At the vdW-DF-cx level, Mg2ZrN2 in P-3m1 shows an exothermicity of the reaction with Mg(s) of 0.00 eV per Mg atom.